First-principles data

Within LAK on r²SCAN geometries, a Zn atom (bonded to 3 O; 3.71 Å from the defect) at an O vacancy (charge +2; the missing O was bonded to 1 In and 2 Ga; nearest metals Ga at 1.9 Å, Ga at 2.2 Å, In at 2.7 Å, Ga at 3.2 Å and Zn at 3.5 Å) in low-density amorphous InGaZnO4 (5.24 g/cm³) (remark: such values missed their lab check; a learned potential made the glass) is found to have a ⁶⁷Zn NQCC (C_Q) of 53.3 MHz.
Within LAK on r²SCAN geometries, a Zn atom (bonded to 4 O at 1.96 to 2.02 Å) in amorphous In-Ga-Zn-O (In:Ga:Zn = 1:3:2) (defect-free, quenched sample 2) (remark: such values missed their lab check; a learned potential made the glass) is found to have a ⁶⁷Zn NQCC (C_Q) of 13.4 MHz.
A Zn atom (bonded to 4 O; 3.76 Å from the defect) at interstitial H (charge -1; as a hydroxyl; nearest metals Ga at 2.5 Å, In at 2.7 Å, Ga at 2.8 Å, In at 3.0 Å and Zn at 3.1 Å) in amorphous In-Ga-Zn-O (In:Ga:Zn = 1:1:2) was studied in LAK on r²SCAN geometries (remark: such values missed their lab check; a learned potential made the glass; the structure isn't a minimum in HSE06; metals trap two of the electrons, and in HSE06 such forms are almost never as stable as charge +1; includes a lasting rearrangement of the glass), where its ⁶⁷Zn NQCC (C_Q) equals 17.6 MHz.
Within HSE06 on r²SCAN geometries, a Zn atom (bonded to 4 O; 3.21 Å from the defect) at interstitial H (charge -1; as H on metal; nearest metals Zn at 1.6 Å, Zn at 1.9 Å, In at 2.9 Å, Zn at 3.0 Å and Zn at 3.0 Å) in indium zinc oxide (amorphous, 1 In per 3 Zn) (remark: such values missed their lab check; a learned potential made the glass; usually not the lowest form at this charge) is found to have a ⁶⁷Zn NQCC (C_Q) of 20.5 MHz.